First-principles data

According to HSE06 on r2SCAN geometries, a Zn atom (bonded to 5 O at 1.92 to 2.38 Å) in amorphous InGaZnO4 (cooled at 3 K/ps) (defect-free, quenched sample 3) (remark: such values missed their lab check; a learned potential made the glass) has a C_Q (e²qQ/h) of ⁶⁷Zn of -22.8 MHz.
According to r2SCAN+rVV10, the reaction Hacac → C5H7O2* + H* (Hacac = acetylacetone (enol)) on AlN(0001) with θ(NH$_{2}$) = 0.75 and θ(NH$_{3}$) = 0.25 per top-layer Al atom (A = 1.00 nm² per cell) (remark: not checked against measurements; the polar slab has an unscreened field) has a reaction energy from the separated reactants to the adsorbed products of -0.59 eV.
According to DFT-PBEsol, La-substituted wurtzite GaN (25% cation-site substitution) (0 GPa, Ga$_{36}$La$_{12}$N$_{48}$ quasirandom supercell, single configuration) (remark: not checked against measurements) has an ε$_{⊥}$^S (static, E ⊥ c) of 15.45 and a κ$_{33}$ (static, fixed strain) of 18.32.
According to ωB97M-V//ωB97X-D3(BJ), gaseous SnMe3(SiH3) (name: trimethyl(silyl)tin) has a Si 3p contribution to the hole orbital after ionisation without geometry relaxation of 38 %, a Sn 5p contribution to the hole orbital after ionisation without geometry relaxation of 25 %, a C 2p contribution to the hole orbital after ionisation without geometry relaxation of 17 %, a H 1s contribution to the hole orbital after ionisation without geometry relaxation of 13 %, a share of the vertical-ionization hole orbital not accounted for by the isolated atoms' occupied shells of 4 % and a √⟨r²⟩ of the orbital emptied upon vertical ionization of 2.1 Å.